Q: What does PBEsol give for TiMoRu2Si2 (Pmc21)?
A: The mass density is 7.992 g/cm^3, the mean nearest-neighbour distance is 2.455 Å, the lattice parameter a is 3.880 Å, the b-axis length is 7.137 Å, the unit-cell edge length c is 6.035 Å and the Ru-site bond length averaged over the 4 nearest neighbours is 2.381 Å.

Task: estimate the PBE result for ZrHf2N4 (Pm).
Answer: mass density 7.403 g/cm^3, mean nearest-neighbour distance 2.058 Å, lattice parameter a 8.140 Å, b-axis length 3.631 Å, unit-cell edge length c 8.517 Å and β angle of the conventional unit cell 116.0 deg

Task: estimate the r²SCAN result for cadmium telluride.
Answer: heat of formation -0.57 eV per atom
In the lab, CdTe (F-43m) shows a formation enthalpy of -100 kJ/mol (β).

Task: estimate the PBE result for MgZn3O4 (No. 25) (-1.6% strain applied along the [100] axis).
Answer: d_max from Zn to its first coordination shell 2.003 Å and average transverse strain 0.549 %